Simulation summary

Cs2BaPb2Te4 (space group C2/m, #12) by DFT (PBEsol) -> formation energy -0.90 eV per atom
Fe4CoNi3B4 (space group Amm2, #38) by SOGGA (remark: doubtful: it includes the strain energy of another functional's geometry) -> formation energy -0.35 eV per atom
Cu3ZnTe4 (space group P-43m, #215) by r2SCAN+rVV10 -> formation energy -0.11 eV per atom
HoFe3B2 (space group P6/mmm, #191) by MACE-MPA-0 (machine-learned potential) -> formation energy -0.37 eV per atom
Ti2CoSi2 (space group P4/mbm, #127) by optB88-vdW -> formation energy -0.69 eV per atom
Pd6Ag2B (space group Fm-3m, #225) by DFT (PBEsol) -> formation energy -0.17 eV per atom
SrCaZnS3 (space group Cmcm) by DFT (PBEsol) -> formation energy -1.70 eV per atom
Sr3Cd4Si2 (space group C2/m) by DFT (r2SCAN) -> formation energy -0.39 eV per atom
Ca2YO3 (space group P-3m1, #164) by DFT-LDA (remark: doubtful: it includes the strain energy of another functional's geometry) -> formation energy -3.29 eV per atom
Ba2Cu2BiSb (space group P-4m2, #115) by DFT (r2SCAN) -> formation energy -0.52 eV per atom
BaMnAlIn2 (space group P4/mmm) by rMS-RPBEl -> formation energy -0.08 eV per atom
SrCa4Mg (space group P4/mmm, #123) by DFT-LDA -> formation energy -0.02 eV per atom
BaCaScTiO6 (space group F-43m, #216) by DFT (PBEsol) -> formation energy -3.02 eV per atom
Cu2Bi2ZrO4SeS (space group Cmcm, #63) by MACE-MPA-0 (machine-learned potential) -> formation energy -1.42 eV per atom
In8Al2P8BiSb (space group Pm) by PET-OMat-S (machine-learned potential) -> formation energy -0.20 eV per atom
InTlH6 (space group Fm-3m, #225) by DFT-LDA (remark: doubtful: it includes the strain energy of another functional's geometry) -> formation energy 0.32 eV per atom
Ta2InSe2S2 (space group Cc, #9), Cc order with 57% unlike pairs by DFT (r2SCAN) -> formation energy -0.97 eV per atom
Na3VTe4 (space group I-43m, #217) by hybrid DFT (HSE06) -> formation energy -0.68 eV per atom
Pt5GeP (space group P4/mmm, #123) by hybrid DFT (HSE06) (remark: doubtful: it includes the strain energy of another functional's geometry) -> formation energy -0.45 eV per atom
Zr8Co4SnSb3 (space group Cm, #8) by PET-OMat-S (machine-learned potential) -> formation energy -0.52 eV per atom
TaMo3Se6Te2 (space group P3m1, #156) by HSE06+D3(BJ) (remark: doubtful: it includes the strain energy of another functional's geometry) -> formation energy -0.63 eV per atom
FeAlO4 (space group I41md, #109) by DFT (r2SCAN) -> formation energy -2.03 eV per atom
Li3NbO4 (space group C2/m, #12) by DFT (r2SCAN) -> formation energy -2.63 eV per atom
Hf8Co3Cu (space group C222, #21) by PET-OMat-S (machine-learned potential) -> formation energy -0.24 eV per atom